First-principles data

* ordered Sc4As0.5P0.5Bi3 (space group Immm, No. 71), -0.5% biaxial strain in the (100) plane: PBEsol volume 24.2 Å³/atom
* AgRuTaO6 (space group P312, No. 149): r2SCAN volume 12.2 Å³/atom
* CrRh2Te4 (space group C2/m), -1% biaxial strain in the (100) plane: PBEsol volume 21.5 Å³/atom
* Ga3CdCa (space group I-4m2, No. 119): HSE06 volume 21.3 Å³/atom